Computed values

CoFe, (110) film, about 10 Å thick, with Al for the outermost Fe by r2SCAN meta-GGA => density of states within about 0.2 eV of the Fermi level 0.251 states/eV per atom, spin polarisation near the Fermi level 21.22 %, largest spin moment on one atom 3.024 μB
Au1 Fe1 Te2(10-10) surface (P-3m1), 3.6 Å thick by DFT (PBEsol) (remark: doubtful) => density of states within about 0.2 eV of the Fermi level 1.478 states/eV per atom
D022 VNi3 (I4/mmm), (100) surface, 3.5 Å film by WC => density of states within about 0.2 eV of the Fermi level 1.589 states/eV per atom
HfZrN2 (P-6m2), (11-20) surface, 7.9 Å film by DFT (PBE) => density of states within about 0.2 eV of the Fermi level 0.531 states/eV per atom